Sc₃GaN in Pm-3m by r2SCAN → enthalpy of formation -1.29 eV atom⁻¹
(101)-oriented MgPtH surface in P4/mmm by r2SCAN → surface energy σ 1.01 J m-2
GaP, carriers: holes by PBEsol, with the gap widened to HSE06's → high-frequency dielectric constant with the band gap corrected to the HSE06 value 9.5, ε_static (Eg widened to the HSE06 value) 11.5
Rb₄Cu₂HgO₄ in C2/m by r²SCAN+U → energy above the lowest-energy combination of other phases 41 meV/atom
ZrW₂N₄ in Pbcn, temperature: 300 by r2SCAN → c-axis phonon thermal conductivity κph at T = 300 K (Boltzmann transport equation, r²SCAN meta-GGA) 35.39 W/mK
La2MgO4 in Cmce by PBE0, of the electrons alone, at long wavelengths → n 2.038, birefringence δ 0.103
inverse spinel MgGa₂O₄ in Imma by r2SCAN → D_calc 5.35 g/cm3, E_coh per atom 5.07 eV atom⁻¹ [measured: MgGa2O4 (spinel, Fd-3m): density 5.298 g/cm³ (X-ray density)]
GdTiO₃ in Pnma by r²SCAN+U → D_calc 7.09 g/cm3, energy above the lowest-energy combination of other phases -60 meV/atom
Mg₄MnO₅ in I4/m, temperature: 300 by Boltzmann equation in r²SCAN+U → average phonon linewidth-to-frequency ratio at 300 K from the Boltzmann transport equation with r2SCAN+U 1.17 %, off-diagonal share of the phonon thermal conductivity at 300 K in an r2SCAN+U BTE calculation 3.19 %
Mg₃N₂ in P6₃/mmc by HSE06 → calculated lowest direct bandgap 2.51 eV [measured: Mg3N2 (anti-bixbyite, Ia-3): band gap 2.8 eV]
(111)-oriented LiY₂AlB₈ surface in Amm2 by PBEsol → surface energy σ 2.17 J m-2
Ca₃N in R-3c by r2SCAN → D_calc 1.89 g/cm3, energy above the lowest-energy combination of other phases 30 meV/atom, E_coh per atom 3.40 eV atom⁻¹, Fermi-level density of states 0.53 per eV per atom
Ti₄Pt₃ in I4/mmm by PBEsol → average volume per atom 15.5 Å3/atom
Cs3Cu5O4 in C2/m, temperature: 300 by Boltzmann equation in PET-MAD, on a structure that the potential relaxed and DFT didn't → mean lattice thermal conductivity κL at 300 K (BTE, machine learning potential) 0.37 W/mK, lattice thermal conductivity (LTC) along the highest-LTC direction, MLFF-based BTE, 300 K 0.51 W/mK, LTC in the most thermally resistive direction at 300 K from the phonon Boltzmann equation with MLIP force constants 0.23 W/mK, MLIP-based Boltzmann-transport lattice thermal conductivity anisotropy (highest/lowest direction) at 300 K 2.17, isotopically pure mean κL at 300 K (MLIP, BTE) 0.37 W/mK, avg. phonon linewidth/frequency (300 K, BTE, ML potential) 7.16 %
(103)-oriented FePd surface in P4/mmm by r2SCAN (remark: perhaps lowered by a distortion) → surface energy σ 1.83 J m-2
Cu4Ni3MoO8 in R-3m by r2SCAN → D_calc 6.10 g/cm3, energy above the lowest-energy combination of other phases 56 meV/atom, E_coh per atom 4.74 eV atom⁻¹, Fermi-level density of states 0.06 per eV per atom
ZnBe₃Se₄ in P6₃mc by DD-r²SCANH with spin-orbit coupling → calculated bandgap energy 4.11 eV
TlBaMg₃V₃O₁₂ in C2/c by an optimally tuned hybrid (PBE-based, with a spin-orbit correction) → calculated lowest direct band gap minus fundamental band gap from the optimally tuned hybrid 0.08 eV
Ge₂As₂S₇ in Pna2₁ by r2SCAN → enthalpy of formation -0.29 eV atom⁻¹
CdSn₂O₅ in C2/c, bands: hse06, direction: fastest, kelvin: 300, field: 300, length: 50 by ensemble Monte Carlo (on r²SCAN's valleys corrected by HSE06) → maximum electron drift velocity 2.70 10⁷ cm/s, applied field needed to bring electrons to 90% of their highest drift velocity 230 kV/cm, electron drift velocity vd at E = 300 kV/cm 2.70 10⁷ cm/s, average electron energy at 300 kV/cm 0.915 eV, average electron transit velocity for the first 50 nm traveled in a 300 kV/cm field 2.63 10⁷ cm/s, electron drift mobility in the field direction from Monte Carlo simulation 290 cm2/V·s
Dy₃Er₃Pb₂B₂ in Amm2 by r2SCAN → D_calc 9.43 g/cm3, energy above the lowest-energy combination of other phases 144 meV/atom, Fermi-level density of states 0.51 per eV per atom
Mo₂RuAl₄B₂ in Pmmn by a learned potential, quasi-harmonic to first order, on a structure that the potential relaxed and DFT didn't → orientationally averaged coefficient of linear thermal expansion α at 300 K from a machine-learned interatomic potential 7.4 ×10⁻⁶ K⁻¹, mean αL (ML potential, 300–1000 K) 8.6 ×10⁻⁶ K⁻¹, Grüneisen γ (300 K, ML potential) 1.64, thermal pressure coefficient at 300 K from a machine-learning potential 4.41 MPa/K, MLIP-predicted coefficient of thermal expansion αa at 300 K 5.6 ×10⁻⁶ K⁻¹, coefficient of thermal expansion in the b direction at 300 K calculated with a machine learning interatomic potential 7.4 ×10⁻⁶ K⁻¹
HfNb in Imma, spin-orbit: if heavy by Eliashberg theory (on r²SCAN's linear response, with PBEsol's spin-orbit correction) → isotropic Migdal–Eliashberg critical temperature 12.8 K, superconducting transition temperature from anisotropic Eliashberg theory in r2SCAN, including any correction for spin-orbit coupling 13.2 K, total EPC strength 1.42, Allen-Dynes logarithmic average frequency ωln (r2SCAN, any SOC correction included) 10.7 meV, γ (r2SCAN, with SOC correction if any) 15.56 mJ/(mol K²), clean-limit λL (r2SCAN, SOC-corrected where applicable) 67 nm [measured: Nb0.5Hf0.5 (alloy, bcc, Im-3m): superconducting temperature 7.2 K (polycrystal, cold-worked)]
TaBSe3 in P3m1, (0001) surface by r²SCAN+rVV10 → surface energy σ 0.28 J m-2